Computed values

[r2SCAN] calciotantite (Ta4CaO11): bulk/shear modulus ratio = 3.32, speed of longitudinal sound waves = 5.91 km/s, S-wave velocity V_S = 2.74 km/s, v_m = 3.09 km/s, characteristic Debye temperature Θ = 392 K, minimal lattice thermal conductivity (k_min) = 1.2 W/m-K
[r2SCAN] Cr4GaZnS8 (space group F-43m): shortest Ga–S distance = 2.32 Å, shortest Zn–S distance = 2.33 Å, shortest Cr–S distance = 2.40 Å
[r2SCAN] Ti2Pt2Ag (space group P4/mbm): DOS at the Fermi level = 0.61 per eV per atom
[r2SCAN] IrMgSr2O6 (space group Fm-3m): formation energy from the elements = -2.32 eV/atom
[r2SCAN] Zr3Sc7 (space group C2/m): Sc 3d electron count per atom (filled states) = 1.8, occupied Sc 3d band center relative to the Fermi level = -0.95 eV, Zr 4d electron count per atom (filled states) = 3.3, occupied Zr 4d band center relative to the Fermi level = -1.00 eV
[r2SCAN] In2Sc6N (space group Fm-3m): ω_p = 2.36 eV, Fermi velocity v_F (rms) = 2.30 ×10⁵ m/s, λ × ρ_0 = 21.4 ×10⁻¹⁶ Ω m², transport spin polarisation = 34 %
[r2SCAN+U] Cr2CuO6 (space group P-1): local magnetic moment on Cu = -0.59 μ_B, local magnetic moment on Cr = 0.81 μ_B
[r2SCAN] Al3IrRh2 (space group P4/mmm): shortest Rh–Al distance = 2.58 Å, shortest Ir–Al distance = 2.59 Å
[r2SCAN] CdPt5Sb (space group P4/mmm): V/N = 17.4 Å^3/atom
[r2SCAN+rVV10] RbPbInCl6 (space group P-31c): rubidium electric field gradient (V_zz) = -0.026 ×10²¹ V/m², EFG asymmetry parameter η at the Rb site = 0.00, modulus of the rubidium nuclear quadrupole coupling e²Qq/h = 0.085 MHz, highest nuclear quadrupole resonance frequency of rubidium = 0.043 MHz, lead electric field gradient (V_zz) = 7.45 ×10²¹ V/m², EFG asymmetry parameter η at the Pb site = 0.00
[HSE06] Ca5SrTe6 (space group C2/m): theoretical E_g = 2.31 eV
[r2SCAN] Cu3AsSe4 (space group Pmn2_1): occupied Se 4p band center relative to the Fermi level = -3.98 eV